compound, symmetry, case, theory, result
S7TeVW3, "P3m1, No. 156", "Sb-on-W substitution (site 1 of 3), 1 out of 12", rVV10, cell length a 3.302 Å; c 25.09 Å; mean distance between the dopant and its 6 nearest neighbours 2.584 Å; atomic volume change ΔΩ/Ω_0 2.046 %
F2O2Pd, "P-1, No. 2", -, r2SCAN+rVV10, cell length a 4.662 Å; cell parameter along the b axis 5.379 Å; c 5.634 Å
GaIO6Pb, "P312, No. 149", -, hybrid DFT (HSE06), cell length a 5.148 Å; c 5.466 Å; mass per unit volume 6.617 g/cm^3; average nearest-neighbor distance 1.967 Å; shortest interatomic distance d_min 1.878 Å
Au3GeSb, "P-1, No. 2", -, DFT-PBEsol, cell length a 4.454 Å; cell parameter along the b axis 6.770 Å; c 7.589 Å; mass per unit volume 12.41 g/cm^3; average nearest-neighbor distance 2.635 Å; shortest interatomic distance d_min 2.525 Å
In4Se8Sn, "R3m, No. 160", -, DFT (r2SCAN), cell length a 7.963 Å; c 19.47 Å
YbF3, -, "(010) film, about 10 Å thick", DFT-PBEsol, cell length a 4.622 Å; cell parameter along the b axis 6.070 Å; average nearest-neighbor distance 2.193 Å; height difference Δz between the highest and lowest atoms 9.245 Å
Au5Cu, "P-62m, No. 189", -, DFT (r2SCAN), cell length a 4.959 Å; c 4.714 Å
Ti10Ge3Si3, Amm2, -, DFT (r2SCAN), cell length a 5.156 Å; cell parameter along the b axis 12.98 Å; c 7.495 Å
thortveitite-type In2Ge2O7, C2/m, "Pb substituting for Ge, 1 in 6", hybrid DFT (HSE06), cell length a 6.672 Å; cell parameter along the b axis 8.949 Å; c 5.041 Å; mean distance between the dopant and its 4 nearest neighbours 2.013 Å; atomic volume change ΔΩ/Ω_0 3.022 %
Mo3Se7TeV, "P3m1, No. 156", "As-on-Se substitution (site 4 of 7), 1 out of 21", r2SCAN+D3(BJ), cell length a 3.345 Å; c 25.72 Å; mean distance between the dopant and its 3 nearest neighbours 2.478 Å; atomic volume change ΔΩ/Ω_0 -0.987 %
BiGe2Sb3Te8, "Pm, No. 6", -, r2SCAN+rVV10, "cell length a 7.391 Å; cell parameter along the b axis 4.265 Å; c 14.27 Å; mass per unit volume 6.525 g/cm^3; average nearest-neighbor distance 2.957 Å; ∠(a, c) of the conventional cell 99.96 degrees"
AlCuHg2Se4, "I-4, No. 82", "Ga-on-Hg substitution (site 1 of 2), 1 out of 8", DFT (r2SCAN), cell length a 5.927 Å; c 11.45 Å; mean distance between the dopant and its 4 nearest neighbours 2.495 Å; atomic volume change ΔΩ/Ω_0 -0.359 %